Calculated properties

ZrTi2Te6 (P-31m), two-dimensional crystal, 1-layer
functional: SCAN+rVV10
remark: doubtful: it includes the strain energy of another functional's geometry
E_f: -0.73 eV/atom

BaSr2GaO4F (I4/mcm), germanium-for-gallium substitution, substituted fraction x = 1/4
functional: r²SCAN
total spin magnetic moment of the cell: 1 μB
maximum local spin moment: 0.153 μB

ZrI2, neutral iodine vacancy (site 1 of 2) in a sheet, simulation box of 36 atoms
functional: LDA
calculated electronic gap between occupied and empty levels: 0.141 eV

RuIr2Cu2Al4 (I-4m2)
functional: HSE12s
calculated bandgap: 0.00 eV

Co3PdNi2 (P4/mmm), (101) face, 4.9-Å-thick slab
functional: PBEsol+DMFT
largest lasting magnetic moment of any d shell in the paramagnetic regime: 1.581 μB
maximum instantaneous local moment of a d shell: 1.878 μB
quasiparticle mass enhancement: 3.740

BaZnO2 (Pna21), (100) face, 6.3-Å-thick slab
functional: HSE06
calculated Eg (direct): 3.219 eV

HfPd5Cu2 (C2/m), neutral palladium vacancy (next to 4 Hf and 8 Pd), simulation box of 32 atoms
functional: GGA-PBEsol
density of states within about 0.4 eV of the Fermi energy: 0.306 states/eV per atom

In3Ga2AsSb4 (Cm)
functional: GGA-PBEsol
mean atomic volume: 30.8 Å³/atom

YRu2CP (C2/c)
functional: HSE12s
density of states within about 0.4 eV of the Fermi energy: 0.272 states/eV per atom

MoTlOCl4 (C2), two-dimensional crystal, 1-layer
functional: MS-PBEl
electron affinity χ: 5.30 eV

EuMoO4 (I41/a), (001) surface, 8.6 Å film
functional: r²SCAN
maximum local spin moment: 6.692 μB

Sn3Ge3Si (P1), neutral germanium vacancy (site 1 of 6), simulation box of 42 atoms
functional: GGA-PBEsol
density of states within about 0.4 eV of the Fermi energy: 0.209 states/eV per atom